At the HISS level, an As dopant on a Si site in beta-trisilicon tetranitride (spin-polarized, total moment 0 μB at charge state -1 and 1 μB at charge state -2) (remark: it has rearranged away from the named sites; one charge is never the lowest (negative U); this method missed its lab check) shows a charge-state transition level (−/2−) referenced to the VBM of 5.60 eV and a charge-state transition level (−/2−) under the CBM of 1.02 eV.
At the HISS level, a Te dopant on an O site in monoclinic hafnium dioxide (4-fold Hf-coordinated O site, mean distance 2.20 Å, total magnetic moment 1 μB for q = +3 and 0 μB for q = +2, metastable configuration for q = +2) (remark: it has rearranged away from the named sites; one charge is never the lowest (negative U); this method missed its lab check) shows a charge-state transition level (3+/2+) referenced to the VBM of 2.90 eV and a charge-state transition level (3+/2+) under the CBM of 3.68 eV.